Calculated properties

| Formula | Space group | System | Functional | Remark | Result |
|---|---|---|---|---|---|
| diamond cubic elemental silicon | - | complex of a substitutional zinc dopant and a substitutional platinum dopant, net spin 0 μB at charge 0 and 1 μB at charge -1 | DD-r2SCAN | from an extrapolated curve; such barriers missed their lab check, and real ones can be far lower | classical electron trapping barrier from configuration-coordinate potential energy curves, defect charge 0 before capture 0.04 eV |
| silanol-terminated SiO2 (α-cristobalite, (101) face) with 4.9 single ≡Si–OH sites per nm² | - | C atom (in C8H21HfO4; bonded to 2 H, O and C; C-O 1.45 Å, C-C 1.51 Å) of reacted Hf(OEt)4 (turned into C8H21HfO4 (with H from the slab, on O)), coverage 0.61 per nm² | PBEsol ΔSCF on r2SCAN+rVV10 geometries | not checked against measurements; other products may be lower | core-level C 1s binding-energy shift (relative to C bonded to 2 H, O and C in gaseous Hf(OEt)4) 0.14 eV |
| acid dissociation equilibrium [Ru(C6H5N3)(H2O)5]³⁺ ⇌ [Ru(C6H5N3)(OH)(H2O)4]²⁺ + H⁺ in water | - | ligand, in any protonation state: benzotriazole | ωB97M-V/SMD//B3LYP-D4 with 12 explicit outer waters | this method missed its lab check; the method's mean absolute error on like measurements is 1.6 log units; a structure keeps a stray imaginary mode | acid ionization constant (pK_a) at 25 °C -0.4; standard reaction free energy ΔG° at 25 °C -2.2 kJ mol⁻¹ |
| bare Ru(0001) surface | - | Al atom (in C4H10AlO; bonded to O and C, and to 2 Ru of the surface) of reacted AlMe2(OiPr) (split into C4H10AlO (on Ru) and CH3 (on Ru)), coverage 0.99 per nm² | r2SCAN+rVV10 | other products may be lower | d(Al–O) 1.80 angstrom; d(Al–C) 1.95 angstrom; min. Al-Ru bond length (to surface) 2.59 angstrom; maximum Al–Ru bond distance to the substrate 2.61 angstrom; perpendicular height above the outermost heavy atom of the adsorbate-free substrate 2.1 angstrom |
| Ir | Fm-3m | free-standing 2.31 nm thick (100) film, 12 atomic layers, 300 K, current along [001] | PBEsol on rescaled r2SCAN geometries | not checked against measurements | conductance per unit width in the ballistic limit (Fermi energy shifted by -0.2 eV) 48.5 G₀/nm; conductance per unit width in the ballistic limit (Fermi energy shifted by -0.1 eV) 48.5 G₀/nm; conductance per unit width in the ballistic limit (Fermi energy shifted by +0.1 eV) 51.9 G₀/nm; conductance per unit width in the ballistic limit (Fermi energy shifted by +0.2 eV) 52.3 G₀/nm |
| the reaction HCl* → Cl* + H* on Mo(110) precovered with 8.0 N per nm² | - | 1.12 nm² cell | harmonic transition-state theory on r2SCAN+rVV10//rev-vdW-DF2 | the same calculation in rev-vdW-DF2 missed its lab check on clean surfaces' barriers; any barrier to entering the layer is left out | decadic logarithm of the reactive sticking coefficient at 300 °C in the absence of blocking by the layer -3.5 |
| gaseous NbCl⁻ | - | sextet, anion of: niobium monochloride | ωB97M-V//ωB97X-D3(BJ) | a ground state's spin is unsure | ΔE_elec (quartet − sextet) 0.01 eV |
| amorphous-phase InGaZnO4 | - | In atom (neighbours O at 2.13, 2.17, 2.20 and 2.32 Å; nearest metal Zn at 2.97 Å; 2.26 Å from the defect) with the most spin in its sphere at an O vacancy (charge +1; the missing O was bonded to 2 In, 1 Ga and 1 Zn; nearest metals Zn at 2.2 Å, In at 2.3 Å, In at 2.3 Å, Ga at 2.5 Å and Zn at 3.3 Å) | LAK on r2SCAN geometries | not checked against measurements; a learned potential made the glass; the structure isn't a minimum in HSE06; it may ionize in a larger cell; the isotropic part lacks core polarization; this form is never the stable one in HSE06 | isotropic hyperfine constant A_iso of ¹¹⁵In 4789 MHz; principal value of A(¹¹⁵In) with the smallest magnitude 4704 MHz; principal hyperfine parameter A_ii of ¹¹⁵In (second largest in magnitude) 4708 MHz; ¹¹⁵In A-tensor principal value (largest by absolute value) 4956 MHz |
| bulk CuCl2 | C2/m | etch reaction CuCl2(s) + 2 Hdmae(g) → Cu(dmae)2(g) + 2 HCl(g) (dmae = 2-dimethylaminoethoxide) | RPBE//r2SCAN+rVV10 | only r2SCAN+rVV10 has a lab check's verdict | energy change of the overall reaction per etched atom 1.37 eV |
| lithium–zinc neutral-atom pair in isolation | - | lowest electronic state found | scalar-relativistic r2SCAN | - | energy gap between the two lowest electronic configurations found at 1.3 Å 0.81 eV; energy gap between the two lowest electronic configurations found at 1.4 Å 0.67 eV; energy gap between the two lowest electronic configurations found at 1.5 Å 0.53 eV; energy gap between the two lowest electronic configurations found at 1.6 Å 0.38 eV; energy gap between the two lowest electronic configurations found at 1.8 Å 0.08 eV; energy gap between the two lowest electronic configurations found at 2 Å 0.20 eV |
| dissociation of adsorbed CH3C(CH2)OH into adsorbed CH3C(CH)OH and H on the Ni/Si-terminated NiSi(111) surface | - | - | RPBE//rev-vdW-DF2 | - | transition-state energy relative to the adsorbed reactant 1.06 eV; transition-state energy referenced to the vapour-phase reactant 0.38 eV |
| amorphous Al2O3 with 7.2 OH/nm² | - | reaction O-H* + MoO2Cl2 → O-MoO2Cl* + HCl at a full inhibitor layer of trichloro(propyl)silane (bound by Si(nPr)Cl3 + H* → SiC3H7Cl2* + HCl; 2.7 per nm²), less one molecule per cell,, 1.11 nm² cell | r2SCAN+rVV10 | not checked against measurements; one patch of a glass that a learned potential made; the slab has a lower form | reaction energy with the products still adsorbed, referenced to the separated reactants -0.88 eV; reaction energy from the separated reactants to the separated products -0.35 eV |